Calculated properties

formula & symmetry & system & theory & remark & result \\
\hline
PdPt2Sb2 & R-3m & In substituting for Sb, 1 in 14 & HISS & - & electronic density of states near the Fermi level (within about 0.4 eV) 0.292 states/eV per atom \\
InCoTiS$_{3}$ & P2$_{1}$/m, monoclinic & Zr on the Ti site (ZrTi), 1 in every 6 substituted & PBEsol & - & electronic density of states near the Fermi level (within about 0.4 eV) 0.519 states/eV per atom; DOS spin polarization near E$_{F}$ -11.91 %; total magnetic moment per cell 5.144 μ_B; largest atomic spin magnetic moment 0.747 μ_B \\
U$_{2}$CoPtSn & Pmc2$_{1}$, orthorhombic & - & r²SCAN+SOC & doubtful & electronic density of states near the Fermi level (within about 0.4 eV) 1.310 states/eV per atom; largest atomic spin magnetic moment 1.964 μ_B; highest atom-resolved orbital moment m$_{L}$ in absolute value 1.106 μ_B \\
TaSn$_{3}$SSe$_{7}$ & P3m1, trigonal & - & HSE06+D3(BJ) & - & electronic density of states near the Fermi level (within about 0.4 eV) 0.144 states/eV per atom \\
NiAl$_{2}$O$_{4}$ & I4$_{1}$/amd, tetragonal & Pd on the Al site (PdAl), 1 in every 8 substituted & PBEsol & - & electronic density of states near the Fermi level (within about 0.4 eV) 0.412 states/eV per atom; DOS spin polarization near E$_{F}$ -93.94 %; total magnetic moment per cell 7 μ_B; largest atomic spin magnetic moment 1.479 μ_B \\
La$_{2}$Pd$_{2}$Cu & C2/m, monoclinic & Zn on the Cu site (ZnCu), 1 in every 6 substituted & PBEsol & - & electronic density of states near the Fermi level (within about 0.4 eV) 0.741 states/eV per atom \\
ZrCr$_{3}$Mo$_{3}$P$_{4}$ & P-6m2, hexagonal & - & PBEsol & - & electronic density of states near the Fermi level (within about 0.4 eV) 0.902 states/eV per atom; DOS spin polarization near E$_{F}$ 18.41 %; largest atomic spin magnetic moment 0.457 μ_B; ΔE$_{mix}$ vs. P-6m2 ZrCr$_{6}$P$_{4}$ and P-6m2 ZrMo$_{6}$P$_{4}$ 61.12 meV/atom \\
Y$_{2}$Rh$_{4}$AlGe$_{3}$ & P-4m2, tetragonal & Au on the Rh site (AuRh) (site 1 of 3), doped with 25% gold & M06-SX & - & electronic density of states near the Fermi level (within about 0.4 eV) 0.422 states/eV per atom \\
Ta$_{6}$NbWC$_{4}$N$_{4}$ & Fmm2, orthorhombic & - & r²SCAN+SOC & - & electronic density of states near the Fermi level (within about 0.4 eV) 0.421 states/eV per atom \\
AuCu$_{4}$Sn & F-43m, cubic & neutral Au vacancy (VAu), 24-site supercell & r²SCAN+D3(BJ) & - & electronic density of states near the Fermi level (within about 0.4 eV) 0.364 states/eV per atom \\
Sr$_{6}$NiPt & P312, trigonal & - & LDA & doubtful: the average over energy may be far from the value at the Fermi level itself, and can even change the other way & electronic density of states near the Fermi level (within about 0.4 eV) 0.634 states/eV per atom \\
ordered Sr$_{0.25}$Ca$_{0.75}$Au & P4/mmm, tetragonal & neutral Ca vacancy (VCa) (site 2 of 3), 32-site supercell & vdW-DF2 & - & electronic density of states near the Fermi level (within about 0.4 eV) 0.622 states/eV per atom \\
Ba2PtPdGa6 & R-3m & Al substituting for Ga, 1 in 18 & PBEsol & - & electronic density of states near the Fermi level (within about 0.4 eV) 0.293 states/eV per atom \\
HfNb$_{4}$C$_{3}$ & P6$_{3}$/mmc, hexagonal & N on the C site (NC) (site 2 of 2), doped with 5.56% nitrogen & BEEF-vdW & - & electronic density of states near the Fermi level (within about 0.4 eV) 0.595 states/eV per atom \\
TiRu6Si5 & C2/m & neutral Ru vacancy (next to 6 Ru, 7 Si and 1 Ti), 36-atom cell & PBEsol & - & electronic density of states near the Fermi level (within about 0.4 eV) 0.221 states/eV per atom \\
CaTaAs$_{2}$ & R-3m, rhombohedral & P on the As site (PAs), 1 in every 14 substituted & HSE06 & - & electronic density of states near the Fermi level (within about 0.4 eV) 0.351 states/eV per atom \\
Sr8Mg4In12Al15Cd & I-4m2 & - & optB88-vdW & - & electronic density of states near the Fermi level (within about 0.4 eV) 0.276 states/eV per atom \\
Ca$_{4}$Al$_{3}$Si & Pmm2, orthorhombic & - & LDA & - & electronic density of states near the Fermi level (within about 0.4 eV) 0.627 states/eV per atom \\
Fe$_{2}$Si & P-62m, hexagonal & Cu on the Fe site (CuFe) (13-fold site), 1 in every 18 substituted & r2SCAN & - & electronic density of states near the Fermi level (within about 0.4 eV) 0.459 states/eV per atom; DOS spin polarization near E$_{F}$ -62.02 %; total magnetic moment per cell 35.98 μ_B; largest atomic spin magnetic moment 2.644 μ_B \\
PtPdV6Si2Ge2 & Pm & - & HSE06 & - & electronic density of states near the Fermi level (within about 0.4 eV) 0.446 states/eV per atom \\
Ba$_{3}$LaO$_{4}$ & P-1, triclinic & S on the O site (SO) (next to 4 Ba and 2 La), 1 in every 16 substituted & PBEsol & - & electronic density of states near the Fermi level (within about 0.4 eV) 0.239 states/eV per atom \\
ordered Sn$_{0.5}$Si$_{0.125}$Ge$_{0.375}$ & Pmm2, orthorhombic & neutral Ge vacancy (VGe) (next to 2 Ge and 2 Sn), 32-site supercell & rev-vdW-DF2 & - & electronic density of states near the Fermi level (within about 0.4 eV) 0.248 states/eV per atom \\
Hf2Mo2C3Si & P3m1 & - & WC & - & electronic density of states near the Fermi level (within about 0.4 eV) 0.433 states/eV per atom \\
Mg2RuPt9 & P4/mmm & neutral B interstitial, 24-atom cell & LDA & - & electronic density of states near the Fermi level (within about 0.4 eV) 0.887 states/eV per atom \\